* ZnLa₂BaTeSe₄ [I4/mcm]: r2SCAN+rVV10 formation energy from the elements -1.9 eV per atom
* Ga₂BaSe₃S [Ama2]: r2SCAN formation energy from the elements -1.3 eV per atom
* TiZr₃Ba₄O₁₂ [P4/mmm]: r2SCAN formation energy from the elements -3.5 eV per atom
* AlCoY [Pnma]: r2SCAN formation energy from the elements -0.3 eV per atom
* GaVFe₂ [Fm3̄m]: r2SCAN+rVV10 formation energy from the elements -0.2 eV per atom
* Cs₂B₃C₁₃ [Cmmm]: r2SCAN formation energy from the elements -0.1 eV per atom
* Rh [Cm]: PBEsol formation energy from the elements 0.1 eV per atom
* La3Mg3HfTaO12 [Fddd]: r2SCAN formation energy from the elements -3.5 eV per atom